- boron arsenide (110) (F-43m)/SrCaGe(001) (Pnma) heterojunction: r2SCAN+rVV10 with HSE06 band edges valence offset (film less substrate) -0.33 eV, conduction offset (film less substrate) 0.57 eV
- crystalline Hf3NbN4 gate electrode on a-Al2O3: r2SCAN (remark: a learned potential made the glass; this method failed its lab check) effective work function 4.711 eV
- Fddd TiSi2(111) on P63mc MoN(10-11): r2SCAN+rVV10 work of separation 2.77 J/m², shortest distance across 1.74 Å, contact potential 0.72 eV
- interface between a-Al0.7Sc0.3O1.5 and ML molybdenum ditelluride: dielectric-dependent PBE0 (remark: a learned potential made the glass; this method failed its lab check) calculated insulator gap 6.778 eV
- film of aluminum diboride (0001) (P6/mmm) on magnesium stannide (111) (Fm-3m): r2SCAN+rVV10 (remark: this method failed a lab check: work of separation) work of separation 1.05 J/m²
- film of platinum diselenide (0001) (P-3m1) on lead sulfide (111) (Fm-3m): r2SCAN+rVV10 (remark: this method failed a lab check: work of separation) work of separation 0.25 J/m²
- barium monosilicide on silicon(111), with S segregated at the interface: r2SCAN interface energy -0.27 J/m²
- ML platinum diselenide supported on zirconium silicon telluride: r2SCAN+rVV10 unrelaxed work of separation 0.284 J/m², spacing 3.452 Å, work function of the contact 4.904 eV, change of vacuum level on adding the sheet 0.171 eV
- AlGaP (31.25% Al)/InAlP (12.5% In) heterojunction, pseudomorphic on GaP(001): HSE06 with spin–orbit coupling electron barrier from the first layer into the second -0.368 eV, hole barrier from the first layer into the second 0.243 eV, calculated first layer's gap 2.218 eV, calculated second layer's gap 2.093 eV
- ML zirconium diselenide supported on arsenic(0001): r2SCAN+rVV10 with HSE06 band edges (remark: this method failed a lab check: a barrier's change between two contacts, against spectra) electron barrier 0.236 eV, hole barrier 0.806 eV
- film of lanthanum oxybromide (001) (P4/nmm) on nickel disilicide (110) (Fm-3m): r2SCAN+rVV10 (remark: this method missed its lab check) electronic permittivity of the film along the normal 4.27
- In0.6875Al0.125Ga0.1875As0.5Sb0.5/In0.8125Al0.1875As0.875Sb0.125 heterojunction, pseudomorphic on GaSb(110): HSE06 with spin–orbit coupling electron barrier from the first layer into the second -0.309 eV, hole barrier from the first layer into the second 0.326 eV, calculated first layer's gap 0.403 eV, calculated second layer's gap 0.420 eV